First-principles data

dielectric-dependent range-separated hybrid r²SCAN gives nickel atom replacing sulfur in a free-standing 1T-HfS₂ monolayer (remark: the same atoms are lower as another defect; such values missed their lab check) a trap level Et − Ev (2+/+) of 1.29 eV, a trap depth Ec − Et (2+/+) of 1.77 eV, an ε(+2/+1) − E_vac of -6.21 eV, a trap level Et − Ev (+/0) of 1.64 eV, a trap depth Ec − Et (+/0) of 1.42 eV and an ε(+1/0) − E_vac of -5.86 eV.

DFT-r2SCAN gives an Ir-for-Zr substitution in monoclinic zirconium oxide (N↑ − N↓ equivalent to 0 μB at q = -1 and 1 μB at q = -2) (remark: one charge is never the lowest (negative U); this method missed its lab check) a trap level Et − Ev (-/2-) of 3.69 eV and a trap depth Ec − Et (-/2-) of 0.47 eV.